PBEsol on r2SCAN+rVV10 geometries run on unsupported (101) nanosheet comprising 6 cationic layers of t-ZrO2 (P42/nmc), indexed on a 3.6 × 3.6 × 5.2 Å cell, with 2 H2O taken up on each face, doped with 2 Gd for Zr and 1 O vacancy per 45 Å² cell, dopants in the outermost cation layer (remark: not checked against measurements) finished: solution energy (taking up bixbyite Gd2O3 and giving off monoclinic ZrO2) = -0.712 eV per Gd